DFT results

* germanium, S-vacancy complex, at the measured lattice, charge +1, spin 1/2, about Cs symmetry, nucleus: Ge with 4 Ge at 2.44 to 2.47 Å, 4.19 Å from the atom with the most spin, mean of 2 alike: DD-PBE0 on HSE06 geometries (remark: probably depends on the cell's size; sensitive to the k-mesh; rough, as it's sensitive to the k-mesh; the isotropic part lacks core polarization) isotropic component of the germanium-73 hyperfine tensor -5.50 MHz, b(⁷³Ge) (hyperfine tensor with A∥ = a + 2b) -2.18 MHz